Simulation summary

When a neutral Na vacancy (V_Na) in Cs1 Na1 Se1 (space group No. 129) (24-atom cell, from the pure elements) is calculated with DFT-r2SCAN, the E_form is 2.94 eV.

When neutral Ti on the Al site (Ti_Al) (next to 8 Al and 4 Nb) in Al10 Nb3 Ti3 (space group No. 65) (32-atom cell, from the pure elements) is calculated with DFT-PBEsol, the E_form is 0.11 eV.

We ran vdW-DF2 on a neutral native Y interstitial (Y_i) in Cl1 Cu6 O8 Y1 (space group No. 225) (32-atom cell, from the pure elements) (remark: doubtful: it includes the strain energy of another functional's geometry) and found that its E_form is -3.80 eV.

We ran DFT-r2SCAN on neutral Ca on the Zn site (Ca_Zn) in Ca1 La1 Zn1 (space group No. 107) (27-atom cell, from the pure elements) and found that its E_form is 1.51 eV.

We ran DFT-HSE06 on a neutral O vacancy (next to 1 Ir) in Sc2IrInO8 (space group Cmmm) (24-atom cell, from the pure elements) (remark: doubtful: it includes the strain energy of another functional's geometry) and found that its E_form is 1.22 eV.

We ran DFT (LDA) on neutral Ge on the Si site (Ge_Si) (site 4 of 6) in Ge1 Si6 Sn1 (space group No. 156) (32-atom cell, from the pure elements) (remark: doubtful: it includes the strain energy of another functional's geometry) and found that its E_form is -0.08 eV.

We ran DFT-HSE06 on neutral Zn on the In site (Zn_In) in In1 Mg5 Zn2 (space group No. 69) (32-atom cell, from the pure elements) (remark: doubtful: it includes the strain energy of another functional's geometry) and found that its E_form is 0.07 eV.

When a neutral Sb vacancy (V_Sb) (5-fold site) in Ca1 Sb3 (space group No. 12) (32-atom cell, Sb-rich) is calculated with PBEsol+D3(BJ) (remark: doubtful: it includes the strain energy of another functional's geometry), the E_form is 1.34 eV.

When neutral W on the Hf site (W_Hf) (site 1 of 2) in Hf2 Ir1 O8 W1 (space group No. 35) (24-atom cell, from the pure elements) is calculated with DFT-PBEsol, the E_form is 5.21 eV.

When neutral Zr on the Hf site (Zr_Hf) (site 3 of 4) in Hf4 S1 Se9 Zr1 (space group No. 156) (45-atom cell, from the pure elements) is calculated with HSE06+D3(BJ) (remark: doubtful: it includes the strain energy of another functional's geometry), the E_form is -0.03 eV.

We ran DFT-PBEsol on a neutral As vacancy (V_As) (next to 3 Ga and 1 In) in As2 Ga2 In5 P5 (space group No. 8) (42-atom cell, from the pure elements) (remark: doubtful: it relaxed to a cell whose proportions differ from the given one's by over 8%) and found that its E_form is 2.90 eV.

When a neutral interstitial H atom (H_i) in Pt9 Sc1 Ti2 (space group No. 123) (24-atom cell, from the pure elements) is calculated with PET-MAD-S 1.6 (machine-learned potential), the E_form is 0.81 eV.

When a neutral Ag vacancy (V_Ag) (site 4 of 7) in Ag14 Al1 Mg1 (space group No. 38) (32-atom cell, from the pure elements) is calculated with AM05 (remark: doubtful: it includes the strain energy of another functional's geometry), the E_form is 1.06 eV.

When neutral Zn on the Au site (Zn_Au) (12-fold site) in Au9 La1 Zn3 (space group No. 2) (26-atom cell, from the pure elements) is calculated with PET-OMAD-S (machine-learned potential), the E_form is -0.13 eV.

We ran DFT-PBEsol on a neutral Ge vacancy (V_Ge) (site 1 of 2) in Ge5 N8 Zr1 (space group No. 82) (28-atom cell, from the pure elements) and found that its E_form is 7.91 eV.

We ran r2SCAN-L on neutral Sr on the Ba site (Sr_Ba) in As2 Ba1 Sr1 Zn1 (space group No. 36) (30-atom cell, from the pure elements) (remark: doubtful: it includes the strain energy of another functional's geometry) and found that its E_form is 0.17 eV.